With WC, we obtain for Pb₂Ti₂P₃Cl₃ in #187 a N(E) within ~0.2 eV of E_F of 0.404 states/eV per atom.
Calculations on CaPt₅ in #191 with DFT (LDA) yield a N(E) within ~0.2 eV of E_F of 0.567 states/eV per atom.
With DFT (LDA), we obtain for HfReS₂Se₂ in #187 (+2.4% equibiaxial strain in (0001), other strain components zero) a N(E) within ~0.2 eV of E_F of 0.418 states/eV per atom.
Calculations on Ag₂Se in #64 (using the Ag₂Te cell parameters) with rev-vdW-DF2 yield a N(E) within ~0.2 eV of E_F of 0.078 states/eV per atom.